At the r²SCAN+rVV10 level, Cr1 Nb2 Te6 (No. 2) shows a calculated monolayer energy gap of 0.00 eV.